According to rev-vdW-DF2//r2SCAN+rVV10, the reaction F(g) → F(surface) on 15.7 F per nm² adsorbed on Ir(111) bearing a (2×2) quarter-monolayer of O in fcc hollows (surface unit cell of 1.02 nm²) (remark: r2SCAN+rVV10 missed its lab check; a rebuilt layer, which a real surface needn't reach) has a mean reaction energy (from zero up to this coverage) of -3.19 eV. At the GGA-PBEsol level, the (112) surface of TiN in Fm-3m (unreconstructed, vicinal to Ti-ended (111), lowest-energy edge termination in PBEsol at midway chemical potentials, whose least coordinated atom is N with 3 neighbours, with 1.3 more N atoms per period than the crystal and its terraces would have) (remark: not checked against measurements) shows a surface energy (chemical potentials midway between the pure elements' limits) of 3.2 J/m2. At the RPBE//rev-vdW-DF2 level, the reaction Al(CH3)2Cl* → Al(CH3)Cl* + CH3* on Al-terminated γ-TiAl(110) precovered with 3.7 CH3CH(CH3)O per nm² (1.37 nm² surface supercell) (remark: the layer rearranges into a higher form than its reference, and a lower one may exist; the search may have missed a lower arrangement of the layer; any barrier to entering the layer is left out; no saddle, as the path falls straight to the products) shows an energy of the proposed path's top relative to the gas-phase reactant of 1.71 eV. According to TASK on r2SCAN geometries, InAlP2 (P-4m2) with Si on 1.56% of the P sites (3.4×10²⁰ cm⁻³) (ordered alloy, periodic array of neutral dopants, at the undoped r2SCAN lattice, no spin-orbit coupling) (remark: not checked against measurements) has an energy of the conduction valley at 0.21 of the way from Γ to Z relative to the band edge (undoped host) of 0.109 eV, a change on doping in the energy of the conduction valley at 0.21 of the way from Γ to Z relative to the band edge of 0.000 eV, an energy of the conduction valley at R relative to the band edge (undoped host) of 0.103 eV and a change on doping in the energy of the conduction valley at R relative to the band edge of 0.006 eV. According to GGA-PBEsol, V/Cu(111) (single adatom) (remark: the same calculation in r2SCAN+rVV10 missed its lab check on barriers) has a hopping diffusion barrier in the easiest direction of 0.020 eV. At the r²SCAN level, an O atom (of a hydroxyl; neighbours In at 2.12 Å (which has 5 O), In at 2.19 Å (6 O); H at 0.988 Å; 0.99 Å from the defect) at interstitial H (charge +1; as a hydroxyl; nearest metals In at 2.5 Å, In at 2.6 Å, In at 2.7 Å, In at 2.8 Å and In at 3.0 Å) in amorphous form of In2O3 (remark: not checked against measurements; a learned potential made the glass; without the cell's charged background, about 0.2 eV higher per unit of positive charge; with the core hole its sign may differ) shows an initial-state O 1s binding-energy shift (relative to its element's mean in the defect-free film) of 0.63 eV and an initial-state O 1s binding-energy shift (relative to the same atom without the defect) of 1.40 eV. At the r²SCAN level, O-vacancy hopping along the (100) twin boundary in monoclinic HfO2 (Q = 0) (remark: this method missed its lab check; not relaxed in its magnetic state) shows a segregation energy from the same defect in bulk HfO2 (negative if bound) of 0.02 eV. According to HSE, the S–vacancy pair moving on the Si sublattice in beta-silicon carbide (path: the lowest for long-range travel, charge 0) (remark: not checked against measurements) has a migration barrier of 4.73 eV, a migration volume (positive if pressure raises the barrier) of 1.3 Å³, a slope of the migration barrier with tensile biaxial strain in the (001) plane (minimum over orientations) of -145 meV/%, a slope of the migration barrier with tensile biaxial strain in the (001) plane (maximum over orientations) of 211 meV/%, a slope of the migration barrier with tensile strain under uniaxial stress along [110] (minimum over orientations) of -89 meV/% and a slope of the migration barrier with tensile strain under uniaxial stress along [110] (maximum over orientations) of 166 meV/%.